Simulation summary

| compound | symmetry | system | method | anharmonic fundamental wavenumber (along this mode alone) [cm-1] | anharmonic first-overtone wavenumber [cm-1] | anharmonic fundamental wavenumber (with D in place of H) [cm-1] | anharmonic H/D wavenumber ratio | anharmonic change of the wavenumber (from the harmonic one) [%] |
|---|---|---|---|---|---|---|---|---|
| monoclinic O₂Zr | P2₁/c, No. 14 | C atom occupying an O lattice site neighboring H in an interstitial position, charge +3, at a 3-fold site of O, C1 symmetry, local vibrational mode: the highest of 5, mainly a stretch of C-H | r2SCAN meta-GGA | 2983 | 5846 | 2211 | 1.350 | -3.9 |
| 4H-CSi | P6₃mc, No. 186 | interstitial C neighboring H in an interstitial position, 4H polytype, charge +1, Cs symmetry, local vibrational mode: the highest of 6, mainly a stretch of C-H | r2SCAN meta-GGA | 2796 | 5434 | 2078 | 1.346 | -5.3 |